- 4H-SiC (P63mc), Al on Si's site next to interstitial F, 4H polytype, charge -1, spin 1/2, on the hexagonal site of Si, about C1 symmetry, nucleus: C with 4 Si at 1.87 to 1.89 Å, 2.81 Å from the atom with the most spin: HSE06 (remark: this charge is never the stable one) principal ¹³C hyperfine value (smallest in size) 17.9 MHz, principal ¹³C hyperfine value (middle in size) 18.2 MHz, principal ¹³C hyperfine value (largest in size) 36.4 MHz, core-polarization part of the isotropic ¹³C hyperfine coupling -6.21 MHz
- diamond (C), Ni substitutional (NiC), charge -2, spin 1, about C3v symmetry, nucleus: C with 4 C at 1.48 to 1.56 Å, 2.51 Å from the atom with the most spin, mean of 3 alike: HSE06 principal ¹³C hyperfine value (smallest in size) 5.45 MHz, principal ¹³C hyperfine value (middle in size) 5.90 MHz, principal ¹³C hyperfine value (largest in size) 9.13 MHz, core-polarization part of the isotropic ¹³C hyperfine coupling -0.44 MHz